Computed values

At the PBE+D3(BJ) level, a neutral Ir vacancy in IrTe2 in P-3m1 (27-atom cell, Ir-rich) shows a formation enthalpy of 1.76 eV.

At the PET-OMat-S (machine-learned potential) level, a neutral Ge-on-Si antisite (site 2 of 2) in GeSi5N8 in I-4 (28-atom cell, from the pure elements) shows a formation enthalpy of 2.25 eV.

According to MACE-MPA-0 (machine-learned potential), a neutral Al-on-As antisite defect in wurtzite AlAs (72-atom cell, Al-rich growth conditions) has a formation enthalpy of 1.54 eV.

According to DFT-PBEsol, a neutral Co-on-Sb antisite defect in rhombohedral TiCoSb (titanium cobalt antimonide) in R3m, no. 160 (biaxially strained by -2% in the (111) plane (ordered-cell indices), supercell of 24 atoms, chemical potentials of the pure elements) has a formation enthalpy of 4.00 eV.

At the DFT-r2SCAN level, a neutral W interstitial in W2C in Pbcn (24-atom cell, W-rich) (remark: doubtful: it includes the strain energy of another functional's geometry) shows a formation enthalpy of 8.31 eV.

According to MACE-MPA-0 (machine-learned potential), a neutral Si vacancy (next to 1 Ni and 5 Pt) in tetragonal NiPt3Si4 (nickel platinum silicide) in I4mm, no. 107 (relative to the pure elements, supercell of 32 atoms) has a formation enthalpy of 1.05 eV.

According to DFT-PBE, a neutral W-on-Ta antisite in TaWMoP3 in P3m1 (24-atom cell, from the pure elements) has a formation enthalpy of 0.97 eV.

According to DFT-PBE, a neutral Ge vacancy in GeSi2O6 in C2 (36-atom cell, from the pure elements) (remark: doubtful: it includes the strain energy of another functional's geometry) has a formation enthalpy of 12.20 eV.

According to DFT-PBE, a neutral Au vacancy in Au2Pb in Fd-3m (24-atom cell, Pb-rich) has a formation enthalpy of 0.54 eV.

At the SevenNet-0 (machine-learned potential) level, a neutral Au vacancy in monoclinic AuBiTe4 (gold bismuth telluride) in P2/m, no. 10 (relative to the pure elements, supercell of 24 atoms) shows a formation enthalpy of 0.47 eV.

At the LAK level, a neutral Se vacancy (site 1 of 3) in trigonal W2SSe3 in P3m1, no. 156 (relative to the pure elements, supercell of 24 atoms) (remark: doubtful: it includes the strain energy of another functional's geometry) shows a formation enthalpy of 2.26 eV.

According to PBE+D3(BJ), a neutral Se vacancy (site 3 of 4) in hexagonal WMo3Se8 (tungsten molybdenum selenide) in P-6m2, no. 187 (relative to the pure elements, supercell of 36 atoms) has a formation enthalpy of 3.09 eV.

According to DFT-PBE, a neutral native O interstitial in orthorhombic GeSi3O8 in Cmmm, no. 65 (relative to the pure elements, supercell of 24 atoms) (remark: doubtful: it includes the strain energy of another functional's geometry) has a formation enthalpy of 5.00 eV.

At the DFT-r2SCAN level, a neutral O vacancy (5-fold site) in monoclinic NaMgBO3 in C2/c, no. 15 (relative to the pure elements, supercell of 36 atoms) shows a formation enthalpy of 6.73 eV.

According to DFT-PBE, a neutral Na vacancy in B1 NaH (32-atom cell, H-rich growth conditions) (remark: doubtful: it includes the strain energy of another functional's geometry) has a formation enthalpy of 2.62 eV.

According to DFT (LDA), a neutral S vacancy (site 3 of 3) in tetragonal CdHg4S5 (cadmium mercury sulfide) in I-4m2, no. 119 (relative to the pure elements, supercell of 30 atoms) (remark: doubtful: it includes the strain energy of another functional's geometry) has a formation enthalpy of 3.40 eV.